## Ni$_8$Fe$_3$ (001) (space group C2/m, no. 12), 8.6-Å-thick slab
hybrid DFT (HSE06) results
remark: doubtful: the cells may be in different spin or electronic states, so their differences needn't come from the stated change
D(E) averaged from about 0.2 eV below to about 0.2 eV above E$_F$: 0.213 states/eV per atom
degree of spin polarisation around E$_F$: 3.74 %
maximum spin magnetic moment on a single atom: 3.541 Bohr magnetons

## Ti2Ge (space group P-62m), (10-10) surface, 17.9 Å film
DFT (PBEsol) results
D(E) averaged from about 0.2 eV below to about 0.2 eV above E$_F$: 0.882 states/eV per atom

## In$_3$Zr$_2$Sc (space group Cmmm, no. 65)
vdW-DF-cx results
D(E) averaged from about 0.2 eV below to about 0.2 eV above E$_F$: 0.803 states/eV per atom

## Au$_2$PdMg$_4$ (0001) (space group R-3m, no. 166), 7.3-Å-thick slab
SOGGA results
remark: doubtful
D(E) averaged from about 0.2 eV below to about 0.2 eV above E$_F$: 0.416 states/eV per atom